Calculated properties

According to DFT-r2SCAN, the (010) surface of ZnAlON [Pca21] has an ionisation energy of 5.8 eV.
At the DFT-r2SCAN level, the rhombohedral ZnAlPSe (11-20) surface [R3m, rhombohedral] shows an ionisation energy of 6.0 eV.
At the DFT-r2SCAN level, the (0001) surface of Na2Mg(CO3)2 [R-3] shows an ionisation energy of 5.0 eV.
According to r2SCAN+rVV10, the (010) surface of Ba4P2O [Cmce] has an ionisation energy of 2.8 eV.
At the DFT-r2SCAN level, the monoclinic Y2MoO6 (42-1) surface [C2/c, monoclinic] shows an ionisation energy of 6.5 eV.
At the r2SCAN+rVV10 level, the monoclinic Y2GeTe4 (100) surface [C2/m, monoclinic] shows an ionisation energy of 5.3 eV.
At the DFT-r2SCAN level, the (110) surface of InGa2AlO6 [C2/c] shows an ionisation energy of 7.0 eV.
At the r2SCAN+rVV10 level, the monoclinic SbAsTe3 (001) surface [P21/m, monoclinic] shows an ionisation energy of 4.7 eV.
At the DFT-r2SCAN level, the (010) surface of Ba(BF4)F [Pmn21] shows an ionisation energy of 10.6 eV.
According to r2SCAN+U, the orthorhombic CuP3O9 (021) surface [P212121, orthorhombic] has an ionisation energy of 8.5 eV.
At the r2SCAN+U level, the cubic nickel orthosilicate (100) surface [Fd-3m, cubic] shows an ionisation energy of 6.8 eV.
At the r2SCAN+rVV10 level, the monoclinic Na2ZnGeO4 (010) surface [Pc, monoclinic] shows an ionisation energy of 5.7 eV.